Calculated properties

| Crystal | Space group | Case | Method | Average nearest-neighbor outward relaxation at the defect site [angstrom] | Greatest distance moved by any host atom [angstrom] |
|---|---|---|---|---|---|
| ordered AlSe0.5S0.5 | P-6m2, no. 187 | neutral selenium-on-sulfur antisite defect (Se_S), supercell of 32 atoms | rev-vdW-DF2 | 0.044 | 0.045 |
| MgCdZnO3 | P3m1, no. 156 | neutral missing cadmium atom (v_Cd), supercell of 24 atoms | PBEsol | 0.094 | 0.105 |
| CsCl-type AlRh | - | neutral missing aluminum atom (v_Al), supercell of 32 atoms | PBEsol | 0.014 | 0.058 |
| rutile MgF2 | P42/mnm | neutral F vacancy, 24-atom cell | PBE | 0.008 | 0.021 |
| PbSi4C5 | R3m, no. 160 | neutral lead-on-silicon antisite defect (Pb_Si) (site 4 of 4), supercell of 30 atoms | PBE | 0.269 | 0.269 |
| Fe2Pt3Ni3 | P-4m2, no. 115 | neutral missing iron atom (v_Fe) (next to 4 Ni and 8 Pt), supercell of 32 atoms | PBE | -0.009 | 0.033 |
| CoAl2 | P-3m1, no. 164 | neutral aluminum-on-cobalt antisite defect (Al_Co), supercell of 27 atoms | PBEsol | 0.166 | 0.174 |
| W2SeTe3 | Pm | neutral Se vacancy (site 1 of 2), 24-atom cell | r2SCAN+D3(BJ) | -0.049 | 0.144 |
| Pb2SSe | R-3m | neutral Pb vacancy, 28-atom cell | PBEsol | 0.117 | 0.176 |
| Ba2SrTi3O9 | Pm, no. 6 | neutral missing oxygen atom (v_O) (site 1 of 9), supercell of 30 atoms | r2SCAN | 0.115 | 0.228 |
| MgZn3O4 | P3m1 | neutral Zn vacancy (site 4 of 6), 48-atom cell | PBEsol | 0.238 | 0.242 |
| ordered SnAs0.75P0.25 | Pm-3m, no. 221 | neutral missing arsenic atom (v_As), supercell of 32 atoms | PBE | 0.001 | 0.013 |
| Hf2S | P63/mmc, no. 194 | neutral missing sulfur atom (v_S), supercell of 24 atoms | PBEsol | -0.085 | 0.086 |
| TaMoN2 | P-3m1, no. 164 | neutral missing tantalum atom (v_Ta), supercell of 36 atoms | PBEsol | 0.021 | 0.111 |
| H2NiSO5 | C2/c | neutral S-on-Ni antisite, 36-atom cell | PBE | 0.278 | 0.896 |
| MgSO4 | Cmcm | neutral S vacancy, 36-atom cell | r2SCAN | -0.409 | 1.124 |
| Si3CGe2 | P3m1 | neutral C-on-Si antisite (next to 4 Ge), 24-atom cell | PBEsol | -0.269 | 0.325 |
| Na4Ag4SeSTe2 | I4mm, no. 107 | neutral selenium-on-silver antisite defect (Se_Ag), supercell of 24 atoms | r2SCAN | 0.019 | 0.624 |
| WGeSi | Cmmm | neutral Si-on-W antisite (next to 4 Ge and 6 Si), 36-atom cell | PBEsol | 0.035 | 0.055 |
| ordered Zr0.5Ti0.5C | R-3m, no. 166 | neutral missing zirconium atom (v_Zr), supercell of 28 atoms | PBE | 0.074 | 0.077 |
| GeSi3O8 | Cmmm | neutral O vacancy (site 2 of 3), 24-atom cell | r2SCAN | -0.062 | 0.401 |
| CaCdO2 | P4/mmm, no. 123 | neutral missing oxygen atom (v_O) (next to 4 Ca and 2 Cd), supercell of 32 atoms | PBEsol | 0.027 | 0.098 |
| ordered In0.5Al0.5Sb | P-4m2, no. 115 | neutral antimony-on-aluminum antisite defect (Sb_Al), +1% biaxial strain in the (001) plane, 32-atom supercell | PBEsol | 0.251 | 0.252 |
| HfTiS2Se2 | Pm, no. 6 | neutral selenium-on-sulfur antisite defect (Se_S) (next to 2 Hf and 1 Ti), supercell of 24 atoms | r2SCAN+D3(BJ) | 0.027 | 0.036 |